{"compound": "Cu2AgAu2", "space_group": "P4/mbm, no. 127", "method": "r2SCAN meta-GGA", "reflectivity at 450 nm [%]": 59, "reflectivity at 550 nm [%]": 61, "reflectivity at 633 nm [%]": 67, "reflectivity at 650 nm [%]": 70}
{"compound": "Pd3SbO8", "space_group": "R-3m, no. 166", "method": "r2SCAN meta-GGA", "reflectivity at 450 nm [%]": 30, "reflectivity at 550 nm [%]": 30, "reflectivity at 633 nm [%]": 26, "reflectivity at 650 nm [%]": 25}